With DFT-PBEsol, we obtain for Si3Ge2Sn (P3m1) (-2% uniaxial strain along [1-100]) a density of electronic states g(E) within roughly 0.2 eV on either side of the Fermi level of 0.100 states/eV per atom.
With DFT-PBE, we obtain for a 2D form of TaO₂ a density of electronic states g(E) within roughly 0.2 eV on either side of the Fermi level of 0.692 states/eV per atom.
Calculations on RuTaO4 (Cmmm) with DFT-r2SCAN yield a density of electronic states g(E) within roughly 0.2 eV on either side of the Fermi level of 0.334 states/eV per atom, a near-E_F spin polarization of -74.14 % and a largest on-site spin moment of 0.883 μB.
Calculations on Sn₂Au₃In₂ (C2/m) with WC yield a density of electronic states g(E) within roughly 0.2 eV on either side of the Fermi level of 0.457 states/eV per atom.
With DFT-PBEsol, we obtain for Nb3Rh (Pm-3n) (+0.8% biaxial strain in the (001) plane) a density of electronic states g(E) within roughly 0.2 eV on either side of the Fermi level of 0.771 states/eV per atom, an E(ε) − E(0) of 2.448 meV per atom and a mean biaxial stress (tension positive) of 3.584 GPa.
Calculations on ordered PdGe₀.₅Si₀.₅ (P2₁) (in the Ni₂GeSi lattice) with DFT-PBEsol yield a density of electronic states g(E) within roughly 0.2 eV on either side of the Fermi level of 0.258 states/eV per atom.
Calculations on In₄PBi₃ (Amm2) ([010] axis strained uniaxially by -0.5%) with DFT (LDA) yield a density of electronic states g(E) within roughly 0.2 eV on either side of the Fermi level of 0.433 states/eV per atom, an E(ε) − E(0) of 0.015 meV per atom and a tension-positive uniaxial stress of -0.078 GPa.
With RPBE, we obtain for a 2D form of SnNbS₄ (uniaxial ΔL/L_0 = +1.5% along the in-plane direction orthogonal to a shortest lattice vector) a density of electronic states g(E) within roughly 0.2 eV on either side of the Fermi level of 0.449 states/eV per atom.
With DFT-r2SCAN, we obtain for AuGa2 (Fm-3m) a density of electronic states g(E) within roughly 0.2 eV on either side of the Fermi level of 0.292 states/eV per atom, a mean Fermi speed of 11.64 10⁵ m/s, a Voigt–Reuss–Hill shear modulus of 18.99 GPa, a Young's modulus (Voigt–Reuss–Hill average) of 53.11 GPa, an elastic modulus C11 of 102.7 GPa and an elastic modulus C12 of 79.86 GPa.
Calculations on AlCdHg₄Sr₂ (R3̄m) (in the Sr₂Hg₄CdIn lattice) with WC yield a density of electronic states g(E) within roughly 0.2 eV on either side of the Fermi level of 0.470 states/eV per atom.
With DFT (LDA), we obtain for AgZr₂ (I4/mmm) a density of electronic states g(E) within roughly 0.2 eV on either side of the Fermi level of 0.635 states/eV per atom and a mean Fermi speed of 4.147 10⁵ m/s.
Calculations on MoRu (P6̄m2) with DFT (LDA) yield a density of electronic states g(E) within roughly 0.2 eV on either side of the Fermi level of 0.894 states/eV per atom, a mean Fermi speed of 5.150 10⁵ m/s, a ħω_p (directional average) of 7.375 eV, an intraband plasma energy for polarisation parallel to the basal plane of 7.694 eV, an intraband plasma frequency ω_p (E ∥ c) of 6.692 eV and a ρ × λ (directional average) of 5.815 10⁻¹⁶ Ω m².
Calculations on Al₂NP (P4̄m2) with DFT-PBE (remark: doubtful) yield a density of electronic states g(E) within roughly 0.2 eV on either side of the Fermi level of 0.082 states/eV per atom.
With DFT-r2SCAN, we obtain for HfTa2C2Si (P3m1) a density of electronic states g(E) within roughly 0.2 eV on either side of the Fermi level of 0.381 states/eV per atom.
Calculations on MoNbS₃Se (P3m1) with r²SCAN+D3(BJ) yield a density of electronic states g(E) within roughly 0.2 eV on either side of the Fermi level of 0.437 states/eV per atom.
Calculations on Pt₂Fe₅Ni (Cmmm) with WC yield a density of electronic states g(E) within roughly 0.2 eV on either side of the Fermi level of 0.848 states/eV per atom, a near-E_F spin polarization of -59.78 % and a largest on-site spin moment of 2.802 μB.